Simulation summary

α-Al₂O₃(0001) (hydroxylated, 15.3 μ-OH/nm²), ordered monolayer of the aminosilane C15H35NOSi (O-H* + R-SiMe2(NMe2) → O-SiMe2R* + HNMe2, R = 11-hydroxyundecyl), molecules packed at 2.56 per nm², 2 to a cell; r²SCAN+rVV10 on rev-vdW-DF2 geometries (remark: this kind of calculation missed its lab check; such changes were mostly too negative); change in work function on coating (the step in the vacuum level, with no band bending): -0.34 eV
bare tetragonal SrTiO3(001), TiO2-ended, ordered monolayer of the thiol C10H5F17S (R-SH → RS* + H*, R = 1H,1H,2H,2H-perfluorodecyl, H* on a surface anion), molecules packed at 2.2 per nm², 2 to a cell; optB88-vdW on rev-vdW-DF2 geometries (remark: this kind of calculation missed its lab check; such changes were mostly too negative); change in work function on coating (the step in the vacuum level, with no band bending): 0.61 eV
bare monoclinic HfO2(001), ordered monolayer of the carboxylic acid C7H5F9O2 (R-COOH → RCOO* + H*, R = 1H,1H,2H,2H-perfluorohexyl, H* on a surface anion), 1.9 molecules per nm², 1 per cell; r²SCAN+rVV10 on rev-vdW-DF2 geometries (remark: this kind of calculation missed its lab check; such changes were mostly too negative; the surface may rebuild to a lower form; includes a rearrangement of the surface); change in work function on coating (the step in the vacuum level, with no band bending): -0.23 eV
pristine (111) facet of Ni, ordered monolayer of the phosphonic acid C18H39O3P (R-PO(OH)2 → RPO3* + H2, R = octadecyl), molecules packed at 3.21 per nm², 1 to a cell; r²SCAN+rVV10 on rev-vdW-DF2 geometries (remark: this kind of calculation missed its lab check; such changes were mostly too negative); change in work function on coating: -0.75 eV
pristine (100) facet of Cu, ordered monolayer of the carboxylic acid C8H8O2 (R-COOH → RCOO* + ½ H2, R = benzyl), molecules packed at 5.26 per nm², 2 to a cell; BEEF-vdW on rev-vdW-DF2 geometries (remark: this kind of calculation missed its lab check; such changes were mostly too negative); change in work function on coating: -0.44 eV
bare (10-10) surface of AlN, ordered monolayer of the carboxylic acid C9H18O2 (R-COOH → RCOO* + H*, R = octyl, H* on a surface anion), molecules packed at 4.32 per nm², 2 to a cell; BEEF-vdW on rev-vdW-DF2 geometries (remark: this kind of calculation missed its lab check; such changes were mostly too negative); change in work function on coating (the step in the vacuum level, with no band bending): -0.40 eV
bare monoclinic ZrO2(-111), ordered monolayer of the carboxylic acid C7H5F9O2 (R-COOH → RCOO* + H*, R = 1H,1H,2H,2H-perfluorohexyl, H* on a surface anion), 3.38 molecules per nm², 3 per cell; BEEF-vdW on rev-vdW-DF2 geometries (remark: this kind of calculation missed its lab check; such changes were mostly too negative); change in work function on coating (the step in the vacuum level, with no band bending): 0.27 eV
bare Ru(0001), ordered monolayer of the phosphonic acid C6H6F9O3P (R-PO(OH)2 → RPO3H* + ½ H2, R = 1H,1H,2H,2H-perfluorohexyl), 2.65 molecules per nm², 1 per cell; r²SCAN+rVV10 on rev-vdW-DF2 geometries (remark: this kind of calculation missed its lab check; such changes were mostly too negative); change in work function on coating: -1.39 eV
hydroxylated rutile SnO2(110), with 4.7 terminal OH and 4.7 bridging OH per nm², ordered monolayer of the aminosilane C16H37NSi (O-H* + R-SiMe2(NMe2) → O-SiMe2R* + HNMe2, R = dodecyl), molecules packed at 3.11 per nm², 2 to a cell; optB88-vdW on rev-vdW-DF2 geometries (remark: this kind of calculation missed its lab check; sensitive to the slab's thickness; such changes were mostly too negative); change in work function on coating (the step in the vacuum level, with no band bending): -0.37 eV
bare Rh(111), ordered monolayer of the phosphonic acid C6H6F9O3P (R-PO(OH)2 → RPO3H* + ½ H2, R = 1H,1H,2H,2H-perfluorohexyl), 2.68 molecules per nm², 1 per cell; optB88-vdW on rev-vdW-DF2 geometries (remark: this kind of calculation missed its lab check; such changes were mostly too negative; noisy by about 0.05 eV); change in work function on coating: -0.06 eV
pristine (110) facet of Ta, ordered monolayer of the alkyne C10H18 (R-C≡CH → RCC* + ½ H2, R = octyl), molecules packed at 5.21 per nm², 2 to a cell; r²SCAN+rVV10 on rev-vdW-DF2 geometries (remark: this kind of calculation missed its lab check; such changes were mostly too negative); change in work function on coating: -0.99 eV
clean β-Ga₂O₃(010) slab, ordered monolayer of the thiol C12H26S (R-SH → RS* + H*, R = dodecyl, H* on a surface anion), molecules packed at 4.37 per nm², 3 to a cell; BEEF-vdW on rev-vdW-DF2 geometries (remark: this kind of calculation missed its lab check; such changes were mostly too negative; includes a rearrangement of the surface); change in work function on coating (the step in the vacuum level, with no band bending): -2.08 eV
Si(111), with one OH on each top Si atom, ordered monolayer of the silanetriol C4H12O3Si (O-H* + R-Si(OH)3 → O-Si(OH)2R* + H2O, R = butyl), 3.91 molecules per nm², 2 per cell; rev-vdW-DF2 (remark: this kind of calculation missed its lab check; such changes were mostly too negative; the silanes aren't cross-linked); change in work function on coating (the step in the vacuum level, with no band bending): 0.36 eV
bare GaN(10-10), ordered monolayer of the thiol C11H22S (R-SH → RS* + H*, R = undec-10-enyl, H* on a surface anion), 3.04 molecules per nm², 1 per cell; BEEF-vdW on rev-vdW-DF2 geometries (remark: this kind of calculation missed its lab check; such changes were mostly too negative); change in work function on coating (the step in the vacuum level, with no band bending): 0.10 eV
bare rutile TiO₂(110), ordered monolayer of the carboxylic acid C19H38O2 (R-COOH → RCOO* + H*, R = octadecyl, H* on a surface anion), molecules packed at 3.49 per nm², 2 to a cell; optB88-vdW on rev-vdW-DF2 geometries (remark: this kind of calculation missed its lab check; sensitive to the slab's thickness; such changes were mostly too negative); change in work function on coating (the step in the vacuum level, with no band bending): -1.30 eV
pristine (111) facet of Al, ordered monolayer of the amine C18H39N (R-NH2 → RNH2*, R = octadecyl), molecules packed at 4.15 per nm², 2 to a cell; BEEF-vdW on rev-vdW-DF2 geometries (remark: this kind of calculation missed its lab check; such changes were mostly too negative; a thicker slab binds a little more weakly; its size may be too small, as electrons may leak into the layer); change in work function on coating: -2.47 eV